DFT results

At the r2SCAN meta-GGA level, ordered Mg₀.₅Zn₀.₅Se (P-4m2) shows a mean atomic volume of 24 A^3/atom.